DFT results

| Compound | Symmetry | Theory | Result |
|---|---|---|---|
| monoclinic Tl2AgC2O6 | C2/m | DFT (r2SCAN) | Tl 6s PDOS per atom integrated over occupied states 1.9; Tl 6s-band center vs. VBM (occupied states) -2.87 eV; Tl 6p PDOS per atom integrated over occupied states 0.6; Tl 6p-band center vs. VBM (occupied states) -3.85 eV; Ag 4d PDOS per atom integrated over occupied states 9.5; Ag 4d-band center vs. VBM (occupied states) -3.38 eV |
| monoclinic bismuth sulfate | C2/c | DFT (r2SCAN) | Bi 6s PDOS per atom integrated over occupied states 1.9; Bi 6s-band center vs. VBM (occupied states) -7.97 eV; Bi 6p PDOS per atom integrated over occupied states 1.1; Bi 6p-band center vs. VBM (occupied states) -5.61 eV; S 3p PDOS per atom integrated over occupied states 1.2; S 3p-band center vs. VBM (occupied states) -6.20 eV |
| LaPtSiN | P4/nmm | DFT (r2SCAN) | Si 3p PDOS per atom integrated over occupied states 2.4; occupied Si 3p band centre relative to EF -5.03 eV; N 2p PDOS per atom integrated over occupied states 4.1; occupied N 2p band centre relative to EF -4.11 eV |
| LuPt2Cu3 | R3m | DFT (r2SCAN) | Cu 3d PDOS per atom integrated over occupied states 9.7; occupied Cu 3d band centre relative to EF -3.08 eV |
| trigonal V2DyK3O8 | P-3m1 | DFT (r2SCAN) | O 2p PDOS per atom integrated over occupied states 4.9; O 2p-band center vs. VBM (occupied states) -1.67 eV |
| cubic GaZnSrBa | F-43m | DFT (r2SCAN) | Ba 5p PDOS per atom integrated over occupied states 6.0; occupied Ba 5p band centre relative to EF -13.67 eV; Zn 3d PDOS per atom integrated over occupied states 10; occupied Zn 3d band centre relative to EF -7.22 eV; Ga 4s PDOS per atom integrated over occupied states 1.7; occupied Ga 4s band centre relative to EF -5.52 eV |
| tetragonal MnSr2Ge2O7 | P-42_1m | r²SCAN+U | Mn 3d PDOS per atom integrated over occupied states 5.2; Mn 3d-band center vs. VBM (occupied states) -1.74 eV; Ge 4s PDOS per atom integrated over occupied states 0.5; Ge 4s-band center vs. VBM (occupied states) -7.76 eV; Ge 4p PDOS per atom integrated over occupied states 1.0; Ge 4p-band center vs. VBM (occupied states) -4.85 eV |
| tetragonal Al2ZnPd5 | I4/mmm | DFT (r2SCAN) | Pd 4d PDOS per atom integrated over occupied states 9.4; occupied Pd 4d band centre relative to EF -3.35 eV; Zn 3d PDOS per atom integrated over occupied states 10; occupied Zn 3d band centre relative to EF -7.26 eV; Al 3p PDOS per atom integrated over occupied states 2.2; occupied Al 3p band centre relative to EF -4.43 eV |
| WPtAu | P4/nmm | DFT (r2SCAN) | W 5d PDOS per atom integrated over occupied states 4.9; occupied W 5d band centre relative to EF -3.22 eV; Pt 5d PDOS per atom integrated over occupied states 8.9; occupied Pt 5d band centre relative to EF -3.97 eV; Au 5d PDOS per atom integrated over occupied states 9.7; occupied Au 5d band centre relative to EF -4.20 eV |
| orthorhombic VTi3N4 | Cmmm | DFT (r2SCAN) | Ti 3d PDOS per atom integrated over occupied states 2.4; occupied Ti 3d band centre relative to EF -4.27 eV; V 3d PDOS per atom integrated over occupied states 3.5; occupied V 3d band centre relative to EF -2.86 eV; N 2p PDOS per atom integrated over occupied states 4.2; occupied N 2p band centre relative to EF -5.50 eV |
| rhombohedral Be2CeKH8 | R-3m | DFT (r2SCAN) | H 1s PDOS per atom integrated over occupied states 1.1; H 1s-band center vs. VBM (occupied states) -4.01 eV |
| tetragonal CrV14 | P4_2/mnm | DFT (r2SCAN) | V 3d PDOS per atom integrated over occupied states 4.0; occupied V 3d band centre relative to EF -1.47 eV; Cr 3d PDOS per atom integrated over occupied states 5.2; occupied Cr 3d band centre relative to EF -1.76 eV |
| Sr2Ag5In5 | Pmmm | DFT (r2SCAN) | Ag 4d PDOS per atom integrated over occupied states 9.8; occupied Ag 4d band centre relative to EF -5.10 eV; In 5s PDOS per atom integrated over occupied states 1.2; occupied In 5s band centre relative to EF -5.77 eV; In 5p PDOS per atom integrated over occupied states 2.6; occupied In 5p band centre relative to EF -2.75 eV |
| bulk Janus 2H-molybdenum sulfide selenide | - | r²SCAN+rVV10 | Mo 4d PDOS per atom integrated over occupied states 5.2; Mo 4d-band center vs. VBM (occupied states) -3.37 eV; Se 4p PDOS per atom integrated over occupied states 4.2; Se 4p-band center vs. VBM (occupied states) -3.70 eV; S 3p PDOS per atom integrated over occupied states 4.3; S 3p-band center vs. VBM (occupied states) -3.86 eV |
| monoclinic ZnAu3Ca2 | Cm | DFT (r2SCAN) | Au 5d PDOS per atom integrated over occupied states 9.8; occupied Au 5d band centre relative to EF -4.75 eV; Zn 3d PDOS per atom integrated over occupied states 10; occupied Zn 3d band centre relative to EF -7.61 eV |
| orthorhombic Y2(CO3)2(C2O4)·2H2O | Cmcm | r²SCAN+rVV10 | O 2p PDOS per atom integrated over occupied states 4.8; O 2p-band center vs. VBM (occupied states) -2.98 eV |
| C14H12N2O5S | P21 | r²SCAN+rVV10 | C 2p PDOS per atom integrated over occupied states 2.8; C 2p-band center vs. VBM (occupied states) -4.29 eV; H 1s PDOS per atom integrated over occupied states 0.7; H 1s-band center vs. VBM (occupied states) -5.27 eV; O 2p PDOS per atom integrated over occupied states 4.6; O 2p-band center vs. VBM (occupied states) -3.14 eV |
| monoclinic Nb5TaTe12 | C2/m | r²SCAN+rVV10 | Te 5p PDOS per atom integrated over occupied states 4.2; occupied Te 5p band centre relative to EF -3.17 eV |
| monoclinic Au2BaSbAs | P2_1/m | r²SCAN+rVV10 | Ba 5p PDOS per atom integrated over occupied states 6.0; occupied Ba 5p band centre relative to EF -13.71 eV; Au 5d PDOS per atom integrated over occupied states 9.7; occupied Au 5d band centre relative to EF -4.94 eV; Sb 5s PDOS per atom integrated over occupied states 1.8; occupied Sb 5s band centre relative to EF -9.60 eV |
| orthorhombic bismuth tungstate | Aea2 | DFT (r2SCAN) | Bi 6s PDOS per atom integrated over occupied states 1.8; Bi 6s-band center vs. VBM (occupied states) -7.90 eV; Bi 6p PDOS per atom integrated over occupied states 1.3; Bi 6p-band center vs. VBM (occupied states) -3.29 eV; W 5d PDOS per atom integrated over occupied states 3.1; W 5d-band center vs. VBM (occupied states) -4.53 eV |
| hexagonal Au3La2As3 | P6_3/mcm | r²SCAN+rVV10 | As 4s PDOS per atom integrated over occupied states 1.6; occupied As 4s band centre relative to EF -11.37 eV; As 4p PDOS per atom integrated over occupied states 3.9; occupied As 4p band centre relative to EF -3.21 eV |
| Na2Zn3SnAs4 | Cm | DFT (r2SCAN) | Zn 3d PDOS per atom integrated over occupied states 10; occupied Zn 3d band centre relative to EF -7.35 eV; Sn 5s PDOS per atom integrated over occupied states 1.3; occupied Sn 5s band centre relative to EF -8.42 eV; Sn 5p PDOS per atom integrated over occupied states 2.3; As 4s PDOS per atom integrated over occupied states 1.7 |
| monoclinic C10H10O6 | C2/c | r²SCAN+rVV10 | C 2p PDOS per atom integrated over occupied states 2.5; C 2p-band center vs. VBM (occupied states) -5.63 eV; H 1s PDOS per atom integrated over occupied states 0.6; H 1s-band center vs. VBM (occupied states) -6.07 eV; O 2p PDOS per atom integrated over occupied states 4.5; O 2p-band center vs. VBM (occupied states) -4.64 eV |
| tetragonal Sn4Ga3MgBa2 | P-4m2 | DFT (r2SCAN) | Ba 5p PDOS per atom integrated over occupied states 6.0; occupied Ba 5p band centre relative to EF -14.40 eV; Ga 4s PDOS per atom integrated over occupied states 1.3; occupied Ga 4s band centre relative to EF -6.53 eV; Ga 4p PDOS per atom integrated over occupied states 2.3; occupied Ga 4p band centre relative to EF -3.67 eV |